We ran DFT-LDA on a CuInP2S6-type monolayer of AgBiP2S6 (relaxed from a polar start, dipole pointing up) (remark: the same calculation in r2SCAN+rVV10 missed its lab check) and found that its Δz of the mobile cation above the central plane is 0.610 angstrom.

We ran ωB97M-V//r2SCAN+rVV10 on the reaction Zr(CF3COO)* + 3 F* → Zr vacancy + ZrF3(CF3COO)(g) at a top Zr atom (originally bonded to 6 F; already out on the surface, 6.4 Å from its lattice site) on fluorinated (-111)-oriented slab of monoclinic ZrO₂ with 18.0 × 10¹⁴ fluorine atoms per cm² (on a reconstructed surface, cell area 1.33 nm²) (remark: not checked against measurements; a state may be metastable; the surface has many rebuilt forms, and lower ones may exist; the surface is metastable, as it has a lower form) and found that its energy cost of releasing the etch product from the surface into the gas phase is 3.21 eV.

We ran DD-PBE0 on HSE06 geometries on a complex of F incorporated on the O sublattice and a H interstitial defect (F_{O}–Hᵢ) in ferroelectric orthorhombic HfO₂ (charge -1, spin 1/2, on the O site with 3 Hf at a mean 2.10 Å, about C1 symmetry, nucleus: Hf with 1 H at 1.98 Å, 6 O at 2.07 to 2.58 Å and 1 F at 2.54 Å, with the most spin) (remark: this charge is never the stable one; the electron may be partly the host's own) and found that its atomic spin population (Voronoi partitioning) is 0.265 electrons.

When the reaction Si2Cl6* → 2 SiCl3* on Si-terminated CoSi2(111) precovered with 1.3 iPr-amd per nm² (1.49 nm² cell, iPr-amd: N,N'-diisopropylacetamidinate) is calculated with optB88-vdW//rev-vdW-DF2 (remark: the same calculation in rev-vdW-DF2 missed its lab check on clean surfaces' barriers; only an estimate, as no saddle converged; the clean surface's cell may differ in width; the clean surface's value is doubtful; it binds differently on the clean surface), the transition-state destabilization relative to the clean surface, both energies referenced to the gas (positive = less stable) is 0.22 eV.

We ran HSE06 hybrid DFT on Au incorporated on the In sublattice (Au_{In}) in bixbyite In₂O₃ (charge +1, spin 1/2, on the In site with 6 O at a mean 2.18 Å, about Ci symmetry, nucleus: In with 6 O at 2.12 to 2.27 Å, 3.35 Å from the atom with the most spin, mean of 2 alike) (remark: this charge is never the stable one) and found that its CQ(¹¹⁵In) is 148 MHz, its ηQ is 0.75 and its atomic spin population (Voronoi partitioning) is 0.000 electrons.

We ran PBEsol (partly with r2SCAN force constants) + T-matrix and Boltzmann transport on Co incorporated on the Ge sublattice (Co_{Ge}) in zinc-blende GeSi (F-43m) (modeled as ordered, uncharged defects at 1E20/cm³, 1 unpaired e⁻ each) (remark: the same calculation in r2SCAN missed its lab check; leaves out scattering by the defect's spin or reorientation; rough, as its electronic state depends on the k-points; the real, disordered material conducts heat much less well) and found that its avg. phonon-defect scattering rate (ΔIFC only, f = 0.5 THz) is 0.27 ns⁻¹, its avg. phonon-defect scattering rate (ΔIFC only, f = 1 THz) is 8.0 ns⁻¹, its avg. phonon-defect scattering rate (ΔIFC only, f = 1.5 THz) is 210 ns⁻¹, its avg. phonon-defect scattering rate (ΔIFC only, f = 2 THz) is 90 ns⁻¹, its avg. phonon-defect scattering rate (ΔIFC only, f = 3 THz) is 83 ns⁻¹ and its avg. phonon-defect scattering rate (ΔIFC only, f = 4 THz) is 73 ns⁻¹.

We ran r2SCAN ΔSCF on a Ga atom (neighbours O at 1.83, 1.84, 2.06 and 2.30 Å; H at 1.59 Å; nearest metal Zn at 3.00 Å; 1.59 Å from the defect) at an O vacancy holding one H (charge -1; as H on metal; the missing O was bonded to 2 In and 2 Ga; nearest metals Ga at 1.6 Å, In at 2.1 Å, Ga at 2.2 Å, In at 2.8 Å and Zn at 3.4 Å) in amorphous In-Ga-Zn oxide (In:Ga:Zn = 3:2:1) (remark: not checked against measurements; a learned potential made the glass; it may ionize in a larger cell; metals trap two of the electrons, and in HSE06 such forms are almost never as stable as charge +1; without the cell's charged background, about 0.2 eV higher per unit of positive charge) and found that its EB(Ga 2p) − ⟨EB(Ga 2p, defect-free film)⟩ is -0.46 eV.

When an O atom (bonded to 1 In, 1 Ga and 1 Zn; 3.58 Å from the defect) at an O vacancy (charge 0; the missing O was bonded to 4 In; nearest metals In at 1.9 Å, In at 2.3 Å, In at 2.6 Å, In at 2.6 Å and In at 2.8 Å) in amorphous In-Ga-Zn oxide (In:Ga:Zn = 3:1:1) is calculated with HSE06 on r2SCAN geometries (remark: such values missed their lab check; a learned potential made the glass; it may ionize in a larger cell), the C_Q(¹⁷O) is 4.72 MHz.

When the reaction SiH3CH3(g) + H* → SiH2CH3* + H2(g) (exchange with a surface group; the two bonds swap partners) at a surface Ge atom on H-covered Ge(110) (1.36 nm² cell) is calculated with ωB97M-V//r2SCAN+rVV10 (remark: not checked against measurements), the adsorption energy before reaction (negative if bound) is -0.24 eV, the energy change on going from the separated reactants to the separated products is -0.25 eV, the pre-desorption reaction energy, from separated reactants to adsorbed products is -0.29 eV and the energy needed to release the adsorbed product into the gas phase is 0.04 eV.

We ran r2SCAN+rVV10 on an isolated Ag adatom on Ta(110) under 1.5% biaxial tensile strain and found that its closest Ta separation at the diffusion saddle point (lowest-barrier hop) is 2.71 angstrom, its height above the topmost atom of the clean surface at the saddle point of the lowest-barrier hop is 2.22 angstrom, its QTAIM (Bader) charge at the saddle point of the lowest-barrier hop is -0.39 e and its magnitude of the Hirshfeld atomic spin population N↑ − N↓ of the adatom at the easiest hop's saddle point is 0.00 μ_B.

We ran r2SCAN ΔSCF on r2SCAN+rVV10 geometries on a surface W atom (bonded to 10 W, and to 2 C of the adsorbate; level with the adsorbate-free surface's top heavy atom; one of 2 alike) beside intact adsorbed HfCp(NMe2)3 on bare W(110) (coverage 0.88 per nm²) (remark: its lab check passed, but had no case like this; partly dissociated, with a bond stretched by over 18%) and found that its W 4f7/2 core-level binding energy relative to EF (calibrated against one experimental peak) is 30.99 eV, its XPS chemical shift of W 4f7/2 from the substrate component is -0.40 eV, its initial-state part of BE(W 4f7/2) − BE(substrate W 4f7/2) is -0.30 eV and its ΔBE_final(W 4f7/2) vs. substrate peak is -0.10 eV.

When CH₃N(CH₃)CH₂CHNCH₃ on Al-terminated Ni₂Al₃(10-11) is calculated with detailed balance with unit sticking on optB88-vdW//rev-vdW-DF2 (remark: the same calculation in rev-vdW-DF2 missed its lab check on binding energies), the log10 k_des(200 °C) in s⁻¹ is -13.1, the log10 k_des(300 °C) in s⁻¹ is -7.4 and the log10 k_des(400 °C) in s⁻¹ is -3.4.

We ran LAK on r2SCAN geometries on a Ga atom (bonded to 4 O; 3.93 Å from the defect) at an O vacancy holding two H (charge +2; as one H on metal and a hydroxyl; the missing O was bonded to 1 In and 2 Ga; nearest metals Ga at 1.8 Å, Ga at 2.0 Å, In at 2.6 Å, In at 3.3 Å and In at 3.3 Å) in amorphous In-Ga-O with In:Ga = 2:1 (remark: such values missed their lab check; a learned potential made the glass; includes a lasting rearrangement of the glass) and found that its quadrupole interaction constant C_Q of the ⁷¹Ga nucleus is 27.6 MHz.

When randomly distributed Ag_Ti substitutional defects in TiSi₂ (Fddd) (36% of Ti sites, equivalent to 11.9 per 100 total lattice sites, no thermal vibrations, isotropic average) is calculated with LDA + Kubo-Greenwood on PBEsol geometries, the ρ_res is 166 micro-ohm cm and the concentration-normalised residual resistivity of the defects is 14 μΩ cm per % of sites.

When a complex of N incorporated on the P sublattice and a P-on-In antisite (N_{P}–P_{In}) in zinc-blende InP (F-43m) (minimum-energy configuration at every charge state) is calculated with HSE06 hybrid DFT, the formation energy change ΔE_form of the defect in charge state 0 for a -1.5% hydrostatic change in cell volume is -185 meV, the formation energy change ΔE_form of the defect in charge state 0 for a +1.5% hydrostatic change in cell volume is 173 meV, the change in defect formation energy at -2% biaxial strain in the (001) plane, most favorable orientation, charge state 0 is -250 meV, the change in defect formation energy at +2% biaxial strain in the (001) plane, most favorable orientation, charge state 0 is 198 meV, the change in defect formation energy at -1% strain under uniaxial stress along [110] for charge state 0, most favorable orientation is -122 meV and the change in defect formation energy at +1% strain under uniaxial stress along [110] for charge state 0, most favorable orientation is -15 meV.

When ZnO (P6₃mc) (hexagonal wurtzite, one-dimensional strain perpendicular to (0001), lateral cell dimensions kept constant) is calculated with r2SCAN meta-GGA, the volumetric strain at a tensile strain of 1.2% is 1.2 %, the volumetric strain at a tensile strain of 3% is 3.0 %, the volumetric strain at a tensile strain of 6% is 6.0 %, the volumetric strain at a tensile strain of 9% is 9.0 %, the volumetric strain at a tensile strain of 12% is 12.0 % and the volumetric strain at a tensile strain of 13.5% is 13.5 %.